Calculated properties

BaO3Zr in Pm-3m (cubic perovskite, uniaxial tension along [111], lateral stresses relaxed) was studied in DFT-r2SCAN (remark: past the first instability in r2SCAN), where its ε_trans along [1-10] at ε_axial = +37.5% equals -6.3 %, its ε_trans along [1-10] at ε_axial = +40% equals -6.5 %, its ε_trans along [1-10] at ε_axial = +42.5% equals -6.7 %, its ε_trans along [1-10] at ε_axial = +45% equals -6.8 %, its ε_trans along [1-10] at ε_axial = +47.5% equals -6.9 % and its ε_trans along [1-10] at ε_axial = +50% equals -7.0 %.
ZrAl3 in I4/mmm (D023 structure, in tension along [001], other stresses relaxed) was studied in DFT-r2SCAN, where its ε_trans along [100] at ε_axial = +1% equals -0.2 %, its ε_trans along [100] at ε_axial = +2.5% equals -0.4 %, its ε_trans along [100] at ε_axial = +5% equals -0.7 %, its ε_trans along [100] at ε_axial = +7.5% equals -0.9 %, its ε_trans along [100] at ε_axial = +10% equals -1.1 % and its ε_trans along [100] at ε_axial = +12.5% equals -1.3 %.
S2W in P6_3/mmc (2H phase, stretched in the [2-1-10] direction, transverse and shear stresses relaxed) was studied in r2SCAN+rVV10 (remark: the structure may change to another form before the highest stress), where its lateral strain normal to both the tensile axis and [0001] at 15.3% elongation equals -4.7 %, its lateral strain normal to both the tensile axis and [0001] at 15.6% elongation equals -4.8 %, its lateral strain normal to both the tensile axis and [0001] at 15.9% elongation equals -5.0 %, its lateral strain normal to both the tensile axis and [0001] at 16.2% elongation equals -5.2 %, its lateral strain normal to both the tensile axis and [0001] at 16.6% elongation equals -5.2 % and its lateral strain normal to both the tensile axis and [0001] at 16.9% elongation equals -5.5 %.
Si2N2O in Cmc21 (sinoite structure, axes c < b < a, in tension along [100], other stresses relaxed) was studied in DFT-r2SCAN, where its lateral strain normal to both the tensile axis and [010] at 1% elongation equals -0.1 %, its lateral strain normal to both the tensile axis and [010] at 2.5% elongation equals -0.3 %, its lateral strain normal to both the tensile axis and [010] at 5% elongation equals -0.7 %, its lateral strain normal to both the tensile axis and [010] at 7.5% elongation equals -1.1 %, its lateral strain normal to both the tensile axis and [010] at 10% elongation equals -1.4 % and its lateral strain normal to both the tensile axis and [010] at 12.5% elongation equals -1.8 %.
Within DFT-r2SCAN, PtAl2 in Fm-3m (fluorite-type structure, under a constant hydrostatic pressure of 8 GPa, in tension along [100], other stresses relaxed, stress and strain counted from the hydrostatic state) (remark: past the first instability in r2SCAN) is found to have an ε_trans along [010] at ε_axial = +25% of -8.8 %, an ε_trans along [010] at ε_axial = +27.5% of -9.4 %, an ε_trans along [010] at ε_axial = +30% of -10.0 %, an ε_trans along [010] at ε_axial = +32.5% of -10.5 %, an ε_trans along [010] at ε_axial = +35% of -10.9 % and an ε_trans along [010] at ε_axial = +37.5% of -11.4 %.
Within DFT-r2SCAN, V in Im-3m (tensile loading in the [111] direction, uniaxial stress state) (remark: past the first instability in r2SCAN) is found to have a lateral strain normal to both the tensile axis and [1-10] at 42.5% elongation of -10.5 %.
Within DFT-r2SCAN, Ag in Fm-3m (tensile loading in the [100] direction, uniaxial stress state) is found to have a lateral strain normal to both the tensile axis and [010] at 1% elongation of -0.4 %, a lateral strain normal to both the tensile axis and [010] at 2.5% elongation of -1.0 %, a lateral strain normal to both the tensile axis and [010] at 5% elongation of -1.9 %, a lateral strain normal to both the tensile axis and [010] at 7.5% elongation of -2.7 % and a lateral strain normal to both the tensile axis and [010] at 10% elongation of -3.3 %.
Within DFT-r2SCAN, BN in P6_3mc (wurtzite phase, under uniaxial tensile stress in the [2-1-10] direction) (remark: past the first instability in r2SCAN) is found to have an ε_trans along [0001] at ε_axial = +17.5% of -0.8 %, an ε_trans along [0001] at ε_axial = +20% of -0.9 %, an ε_trans along [0001] at ε_axial = +22.5% of -0.9 %, an ε_trans along [0001] at ε_axial = +25% of -1.0 % and an ε_trans along [0001] at ε_axial = +27.5% of -1.0 %.
CdTe in F-43m (under [111] uniaxial compressive stress) was studied in DFT-r2SCAN, where its strain perpendicular to both the compression axis and [1-10] at 12% axial shortening equals 3.7 %, its strain perpendicular to both the compression axis and [1-10] at 14% axial shortening equals 4.3 %, its strain perpendicular to both the compression axis and [1-10] at 16% axial shortening equals 4.9 %, its strain perpendicular to both the compression axis and [1-10] at 18% axial shortening equals 5.5 %, its strain perpendicular to both the compression axis and [1-10] at 20% axial shortening equals 6.1 % and its strain perpendicular to both the compression axis and [1-10] at 22% axial shortening equals 6.6 %.
An ordered alloy formed by replacing 1 out of every 8 Ti atoms with Nb in NTi in Fm-3m (neutral Ti7NbN8 cell of symmetry Fm-3m, in tension along [100], other stresses relaxed) was studied in DFT-r2SCAN, where its lateral strain normal to both the tensile axis and [010] at 1% elongation equals -0.2 %, its lateral strain normal to both the tensile axis and [010] at 2.5% elongation equals -0.4 %, its lateral strain normal to both the tensile axis and [010] at 5% elongation equals -0.8 %, its lateral strain normal to both the tensile axis and [010] at 7.5% elongation equals -1.1 %, its lateral strain normal to both the tensile axis and [010] at 10% elongation equals -1.5 % and its lateral strain normal to both the tensile axis and [010] at 12.5% elongation equals -1.8 %.
Within DFT-r2SCAN, an ordered alloy formed by replacing 1 out of every 16 Ge atoms with Bi in Ge in Fd-3m (cell formula Ge15Bi, SG F-43m, charge 0, tensile axis [111], other σij = 0) is found to have an ε_trans along [1-10] at ε_axial = +1% of -0.3 %, an ε_trans along [1-10] at ε_axial = +2.5% of -0.6 %, an ε_trans along [1-10] at ε_axial = +5% of -1.0 %, an ε_trans along [1-10] at ε_axial = +7.5% of -1.4 %, an ε_trans along [1-10] at ε_axial = +10% of -1.6 % and an ε_trans along [1-10] at ε_axial = +11.2% of -1.8 %.
Within DFT-r2SCAN, NTi2 in P4_2/mnm (anti-rutile-type structure, in tension along [100], other stresses relaxed) is found to have an ε_trans along [010] at ε_axial = +15% of -5.7 %, an ε_trans along [010] at ε_axial = +17.5% of -6.2 %, an ε_trans along [010] at ε_axial = +20% of -6.3 %, an ε_trans along [010] at ε_axial = +22.5% of -6.5 %, an ε_trans along [010] at ε_axial = +25% of -6.6 % and an ε_trans along [010] at ε_axial = +27.5% of -6.6 %.
InAs in F-43m (under a constant hydrostatic tension of 2 GPa, in tension along [100], other stresses relaxed, stress and strain counted from the hydrostatic state) was studied in DFT-r2SCAN, where its ε_trans along [010] at ε_axial = +30% equals -5.7 %, its ε_trans along [010] at ε_axial = +32.5% equals -6.2 %, its ε_trans along [010] at ε_axial = +35% equals -6.7 %, its ε_trans along [010] at ε_axial = +37.5% equals -7.5 % and its ε_trans along [010] at ε_axial = +40% equals -8.6 %.
An ordered alloy formed by replacing 1 out of every 16 Mo atoms with P in Mo in Im-3m (neutral Mo15P supercell, space group Pm-3m, uniaxial tension along [100], transverse stresses relaxed) was studied in DFT-r2SCAN, where its lateral strain normal to both the tensile axis and [010] at 15% elongation equals -4.7 %.
CTa in Fm-3m (tensile loading in the [100] direction, uniaxial stress state) was studied in DFT-r2SCAN (remark: past the first instability in r2SCAN), where its lateral strain normal to both the tensile axis and [010] at 5% elongation equals -0.7 %.
Within DFT-r2SCAN, O2Si in P4_2/mnm (rutile-type structure, uniaxial tension along [001], other stresses relaxed) is found to have an ε_trans along [100] at ε_axial = +15% of -3.6 %.
ZrO2 in Pca21 (polar orthorhombic structure, axes b < c < a, in tension along [001], other stresses relaxed) was studied in DFT-r2SCAN, where its ε_trans along [100] at ε_axial = +1% equals -0.2 %, its ε_trans along [100] at ε_axial = +2.5% equals -0.4 %, its ε_trans along [100] at ε_axial = +5% equals -0.8 %, its ε_trans along [100] at ε_axial = +6.2% equals -0.9 %, its ε_trans along [100] at ε_axial = +7.5% equals -0.9 % and its ε_trans along [100] at ε_axial = +7.9% equals -1.0 %.
GaSb in F-43m ([100] tensile test under a steady hydrostatic tensile preload of 2 GPa, otherwise free to deform, stress and strain zeroed after preloading) was studied in DFT-r2SCAN, where its ε_trans along [010] at ε_axial = +30% equals -4.2 %, its ε_trans along [010] at ε_axial = +32.5% equals -4.7 % and its ε_trans along [010] at ε_axial = +35% equals -5.8 %.
Within DFT-r2SCAN, an ordered alloy formed by replacing 1 out of every 16 W atoms with La in W in Im-3m (neutral W15La supercell, space group Pm-3m, uniaxial tension along [100], transverse stresses relaxed) is found to have an ε_trans along [010] at ε_axial = +15% of -4.2 %.
Within DFT-r2SCAN, CW in P-6m2 (WC prototype, tensile loading in the [2-1-10] direction at fixed hydrostatic pressure P = 8 GPa, other stresses relaxed, stress and strain referenced to equilibrium at P) is found to have a lateral strain normal to both the tensile axis and [0001] at 15% elongation of -4.8 %, a lateral strain normal to both the tensile axis and [0001] at 17.5% elongation of -5.6 %, a lateral strain normal to both the tensile axis and [0001] at 20% elongation of -6.5 %, a lateral strain normal to both the tensile axis and [0001] at 22.5% elongation of -7.8 %, a lateral strain normal to both the tensile axis and [0001] at 25% elongation of -9.2 % and a lateral strain normal to both the tensile axis and [0001] at 27.5% elongation of -10.6 %.
Within DFT-r2SCAN, CdS in P6_3mc (wurtzite phase, under uniaxial tensile stress in the [0001] direction) is found to have an ε_trans along [2-1-10] at ε_axial = +15% of -3.6 %, an ε_trans along [2-1-10] at ε_axial = +16.9% of -3.6 %, an ε_trans along [2-1-10] at ε_axial = +17.5% of -3.5 %, an ε_trans along [2-1-10] at ε_axial = +18.1% of -3.5 %, an ε_trans along [2-1-10] at ε_axial = +18.8% of -3.3 % and an ε_trans along [2-1-10] at ε_axial = +20% of -2.8 %.
Within DFT-r2SCAN, CSi in P6_3mc (6H phase, stretched in the [2-1-10] direction, transverse and shear stresses relaxed) is found to have a lateral strain normal to both the tensile axis and [0001] at 1% elongation of -0.2 %, a lateral strain normal to both the tensile axis and [0001] at 2.5% elongation of -0.5 %, a lateral strain normal to both the tensile axis and [0001] at 5% elongation of -1.0 %, a lateral strain normal to both the tensile axis and [0001] at 7.5% elongation of -1.5 %, a lateral strain normal to both the tensile axis and [0001] at 10% elongation of -2.1 % and a lateral strain normal to both the tensile axis and [0001] at 12.5% elongation of -2.7 %.
Within DFT-r2SCAN, Hf in P6_3/mmc (tensile loading in the [10-10] direction, uniaxial stress state) (remark: past the first instability in r2SCAN) is found to have a lateral strain normal to both the tensile axis and [-12-10] at 22.5% elongation of -10.0 %, a lateral strain normal to both the tensile axis and [-12-10] at 25% elongation of -11.5 % and a lateral strain normal to both the tensile axis and [-12-10] at 27.5% elongation of -13.1 %.
GeTe in R3m (polar rhombohedral structure, in compression along [10-10], other stresses relaxed) was studied in DFT-r2SCAN (remark: past the first instability in r2SCAN), where its ε_trans along [-12-10] at ε_axial = −24% equals 17.6 %.
Within DFT-r2SCAN, O2Ru in P4_2/mnm (rutile-type structure, uniaxial tension along [110], other stresses relaxed) (remark: run without spin, though a magnetic state lies lower at the highest stress; past the first instability in r2SCAN) is found to have a lateral strain normal to both the tensile axis and [001] at 5% elongation of 0.2 %, a lateral strain normal to both the tensile axis and [001] at 6.2% elongation of 0.3 %, a lateral strain normal to both the tensile axis and [001] at 7.5% elongation of 0.5 %, a lateral strain normal to both the tensile axis and [001] at 8.8% elongation of 0.9 % and a lateral strain normal to both the tensile axis and [001] at 9.4% elongation of 1.4 %.
An ordered alloy formed by replacing 1 out of every 8 Al atoms with B in AlN in P6_3mc (WZ structure, P3m1 Al7BN8 cell, charge state q = 0, tension ∥ [0001], other σij = 0) was studied in DFT-r2SCAN (remark: the structure may change to another form before the highest stress), where its lateral strain normal to both the tensile axis and [2-1-10] at 11.6% elongation equals -1.5 %, its lateral strain normal to both the tensile axis and [2-1-10] at 12.8% elongation equals -1.5 %, its lateral strain normal to both the tensile axis and [2-1-10] at 13.4% elongation equals -1.5 %, its lateral strain normal to both the tensile axis and [2-1-10] at 13.8% elongation equals -1.5 % and its lateral strain normal to both the tensile axis and [2-1-10] at 14.1% elongation equals -1.7 %.
NTa in P-62m (ε phase, tension parallel to [2-1-10] under uniaxial-stress conditions) was studied in DFT-r2SCAN, where its lateral strain normal to both the tensile axis and [0001] at 20.9% elongation equals -5.4 %, its lateral strain normal to both the tensile axis and [0001] at 21.2% elongation equals -5.5 % and its lateral strain normal to both the tensile axis and [0001] at 22.5% elongation equals -5.7 %.
Within DFT-r2SCAN, AlNTi2 in P6_3/mmc (Mn+1AXn (MAX) phase, pulled along [2-1-10], remaining stress components fully relaxed) (remark: past the first instability in r2SCAN) is found to have an ε_trans along [0001] at ε_axial = +20% of -4.7 %, an ε_trans along [0001] at ε_axial = +22.5% of -5.1 %, an ε_trans along [0001] at ε_axial = +25% of -5.8 % and an ε_trans along [0001] at ε_axial = +26.2% of -6.2 %.
Within DFT-r2SCAN, CHf in Fm-3m (tensile loading in the [110] direction, uniaxial stress state) is found to have a lateral strain normal to both the tensile axis and [001] at 15% elongation of -2.0 %.
NNb in Fm-3m ([111] tensile test under a steady hydrostatic tensile preload of 2 GPa, otherwise free to deform, stress and strain zeroed after preloading) was studied in DFT-r2SCAN (remark: in r2SCAN the structure is unstable, or nearly so, even before it's strained), where its ε_trans along [1-10] at ε_axial = +1% equals -0.4 %, its ε_trans along [1-10] at ε_axial = +2.5% equals -1.0 %, its ε_trans along [1-10] at ε_axial = +5% equals -1.9 %, its ε_trans along [1-10] at ε_axial = +7.5% equals -2.8 %, its ε_trans along [1-10] at ε_axial = +10% equals -3.6 % and its ε_trans along [1-10] at ε_axial = +12.5% equals -4.6 %.
Within DFT-r2SCAN, Si3W5 in I4/mcm (W5Si3-type, uniaxial tension along [001], other stress components relaxed) is found to have a lateral strain normal to both the tensile axis and [100] at 1% elongation of -0.2 %, a lateral strain normal to both the tensile axis and [100] at 2.5% elongation of -0.6 % and a lateral strain normal to both the tensile axis and [100] at 5% elongation of -1.2 %.
Ru in P6_3/mmc (tensile loading in the [2-1-13] direction, uniaxial stress state) was studied in DFT-r2SCAN, where its lateral strain normal to both the tensile axis and [01-10] at 1% elongation equals -0.3 %, its lateral strain normal to both the tensile axis and [01-10] at 2.5% elongation equals -0.7 % and its lateral strain normal to both the tensile axis and [01-10] at 5% elongation equals -1.4 %.